Calculated properties

Q: What does r2SCAN+rVV10 give for monoclinic YAlSe$_3$ (Pm)?
A: The shear modulus is 18.7 GPa, the Young's modulus is 47.0 GPa, the Poisson ratio is 0.26, the density is 4.22 g/cm³, the hydrostatic bulk modulus is 30.9 GPa and the universal anisotropy index is 1.3.

Task: estimate the r2SCAN meta-GGA result for Ru2HfIn (Fm-3m).
Answer: shear modulus 86.7 GPa, Young's modulus 227 GPa, Poisson ratio 0.31, density 12.4 g/cm³, hydrostatic bulk modulus 199 GPa and universal anisotropy index 0.13

Task: estimate the r2SCAN+rVV10 result for orthorhombic SrYAgTe$_2$Se (Cmcm).
Answer: shear modulus 26.4 GPa, Young's modulus 66.7 GPa, Poisson ratio 0.26, density 6.00 g/cm³, hydrostatic bulk modulus 47.1 GPa and universal anisotropy index 0.15

Q: What does r2SCAN meta-GGA give for CeCoGe (P4/nmm)?
A: The shear modulus is 30.5 GPa, the Young's modulus is 80.0 GPa, the Poisson ratio is 0.31, the density is 7.68 g/cm³, the hydrostatic bulk modulus is 70.4 GPa and the universal anisotropy index is 2.6.

Q: What does r2SCAN meta-GGA give for monoclinic MnCo$_3$B$_4$ (Pm)?
A: The shear modulus is 142 GPa, the Young's modulus is 363 GPa, the Poisson ratio is 0.27, the density is 7.30 g/cm³, the hydrostatic bulk modulus is 265 GPa and the universal anisotropy index is 0.53.

Task: estimate the r2SCAN meta-GGA result for monoclinic Ba$_3$Bi$_2$(PO$_4$)$_4$ (C2/c).
Answer: shear modulus 26.6 GPa, Young's modulus 69.4 GPa, Poisson ratio 0.31, density 5.43 g/cm³, hydrostatic bulk modulus 55.3 GPa and universal anisotropy index 1.2

Q: What does r2SCAN+U give for tetragonal Mn$_3$Ta$_2$O$_8$ (I4$_1$/a)?
A: The shear modulus is 46.9 GPa, the Young's modulus is 126 GPa, the Poisson ratio is 0.35, the density is 6.96 g/cm³, the hydrostatic bulk modulus is 136 GPa and the universal anisotropy index is 0.40.

Task: estimate the r2SCAN meta-GGA result for tetragonal Sc$_3$ZrPd$_2$ (P4/mmm).
Answer: shear modulus 37.5 GPa, Young's modulus 99.4 GPa, Poisson ratio 0.33, density 6.15 g/cm³, hydrostatic bulk modulus 94.2 GPa and universal anisotropy index 0.31